DFT results

When Sn3Ge5Se8 (Cm) (Cm order with 25% unlike pairs) is calculated with LDA (remark: doubtful: it includes the strain energy of another functional's geometry), the relative energy taking the Cm atomic ordering with 75% unlike-species pairs as zero is 4.828 meV per atom. When GeSiO$_4$ (No. 9) is calculated with rigid-ion Morse (force field) (remark: doubtful: it relaxed to a cell whose proportions differ from the given one's by over 8%), the relative energy taking the Cm atomic ordering with 75% unlike-species pairs as zero is 10.98 meV per atom.